1. Sr2MgTeO6 (C2/m): DFT-HSE06 lattice parameter a 9.685 angstrom, b 5.592 angstrom, cell parameter along the c axis 5.622 angstrom, crystal density 5.663 g cm⁻³, mean nearest-neighbor separation 2.057 angstrom, lattice angle β of the conventional cell 125.4 °
2. NiCu4 (I4/m): HSE03 V/N 11.6 Å^3/atom
3. Cd2OSe (P3m1), 1 GPa: DFT-HSE06 (remark: without LO-TO splitting) highest Γ-point phonon frequency 421 cm⁻¹
4. Zr2Fe2Al (Immm), -3% uniaxial deformation along [100]: v2-sregTM electronic density of states near the Fermi level (within about 0.2 eV) 0.740 states/eV per atom
5. AsSI (C2/m), in the unit cell of SbSI: r2SCAN+D3(BJ) mean nearest-neighbor separation 2.485 angstrom, mean bond length between the As site and its 3 nearest neighbours 2.491 angstrom
6. ZnAl2SnN4 (I-4): DFT-r2SCAN (remark: without LO-TO splitting) highest Γ-point phonon frequency 714 cm⁻¹
7. Sr2Ru2NiIrAs4 (C222), -2.4% equibiaxial strain in (010): PET-OMat-S (machine-learned potential) lowest optical-branch frequency at the BZ center (negative for an imaginary mode) 16.72 cm⁻¹
8. Cs4Au2PSb (Amm2): r2SCAN+D3(BJ)-ATM average electron effective mass 0.47 m_0